DFT results

r2SCAN predicts that Zr$_{4}$CuAg [P4/mmm] has a shear modulus of 45.2 GPa, a Young's modulus of 119 GPa, a Poisson ratio of 0.32, a density of 7.31 g/cm³, a hydrostatic bulk modulus of 110 GPa and a universal anisotropy index of 1.0. r2SCAN gives La$_{4}$Ag$_{2}$InAl [R$\bar{3}$m] a shear modulus of 16.5 GPa, a Young's modulus of 44.5 GPa, a Poisson ratio of 0.35, a density of 6.53 g/cm³, a hydrostatic bulk modulus of 50.2 GPa and a universal anisotropy index of 0.96. r²SCAN+U predicts that WO$_{2}$ [Fm$\bar{3}$m] has a shear modulus of 189 GPa, a Young's modulus of 471 GPa, a Poisson ratio of 0.24, a density of 11.8 g/cm³, a hydrostatic bulk modulus of 306 GPa and a universal anisotropy index of 0.23. When WO2 (δ, P21/c) is measured, the density is 10.82 g/cm³ (theoretical (X-ray) density). r2SCAN predicts that Cu2Si [Cmcm] has a shear modulus of 68.7 GPa, a Young's modulus of 179 GPa, a Poisson ratio of 0.30, a density of 7.22 g/cm³, a hydrostatic bulk modulus of 149 GPa and a universal anisotropy index of 0.36. r2SCAN gives SrMnAgP [P4/nmm] a shear modulus of 23.9 GPa, a Young's modulus of 61.9 GPa, a Poisson ratio of 0.29, a density of 5.30 g/cm³, a hydrostatic bulk modulus of 49.3 GPa and a universal anisotropy index of 1.2. r2SCAN predicts that YRh$_{3}$Ge$_{2}$ [P6/mmm] has a shear modulus of 94.9 GPa, a Young's modulus of 241 GPa, a Poisson ratio of 0.27, a density of 8.95 g/cm³, a hydrostatic bulk modulus of 171 GPa and a universal anisotropy index of 0.08. r²SCAN+rVV10 gives C2H9NO6P2 [P-1] a shear modulus of 10.7 GPa, a Young's modulus of 28.3 GPa, a Poisson ratio of 0.32, a density of 1.96 g/cm³, a hydrostatic bulk modulus of 25.9 GPa and a universal anisotropy index of 2.5. r2SCAN gives Mg$_{2}$Pt$_{8}$Sb [P4/mmm] a shear modulus of 76.2 GPa, a Young's modulus of 202 GPa, a Poisson ratio of 0.33, a density of 16 g/cm³, a hydrostatic bulk modulus of 194 GPa and a universal anisotropy index of 0.39. r2SCAN gives Ir$_{5}$Ga$_{6}$ [Immm] a shear modulus of 78.1 GPa, a Young's modulus of 208 GPa, a Poisson ratio of 0.33, a density of 14.3 g/cm³, a hydrostatic bulk modulus of 206 GPa and a universal anisotropy index of 0.14. r2SCAN gives NbNiAuAl [P4mm] a shear modulus of 58.2 GPa, a Young's modulus of 158 GPa, a Poisson ratio of 0.35, a density of 10.6 g/cm³, a hydrostatic bulk modulus of 179 GPa and a universal anisotropy index of 1.7. r2SCAN gives Nb$_{2}$RuIr$_{3}$ [Cmmm] a shear modulus of 150 GPa, a Young's modulus of 386 GPa, a Poisson ratio of 0.29, a density of 15.8 g/cm³, a hydrostatic bulk modulus of 302 GPa and a universal anisotropy index of 0.51. r2SCAN predicts that SrPt$_{2}$Al$_{5}$ [Immm] has a shear modulus of 53.5 GPa, a Young's modulus of 133 GPa, a Poisson ratio of 0.25, a density of 6.69 g/cm³, a hydrostatic bulk modulus of 86.8 GPa and a universal anisotropy index of 0.13. r2SCAN gives HfRhAu$_{2}$ [Pmmn] a shear modulus of 57.2 GPa, a Young's modulus of 156 GPa, a Poisson ratio of 0.36, a density of 16.6 g/cm³, a hydrostatic bulk modulus of 190 GPa and a universal anisotropy index of 1.3. r2SCAN gives ScNi4Cd [F-43m] a shear modulus of 77.1 GPa, a Young's modulus of 199 GPa, a Poisson ratio of 0.29, a density of 8.23 g/cm³, a hydrostatic bulk modulus of 161 GPa and a universal anisotropy index of 0.11. r2SCAN predicts that Ca$_{3}$Si$_{2}$ [P4/mbm] has a shear modulus of 33.3 GPa, a Young's modulus of 80.1 GPa, a Poisson ratio of 0.20, a density of 2.23 g/cm³, a hydrostatic bulk modulus of 44.6 GPa and a universal anisotropy index of 0.26. r2SCAN gives Mn$_{2}$FeAl [Imm2] a shear modulus of 77.4 GPa, a Young's modulus of 186 GPa, a Poisson ratio of 0.20, a density of 6.18 g/cm³, a hydrostatic bulk modulus of 104 GPa and a universal anisotropy index of 2.0.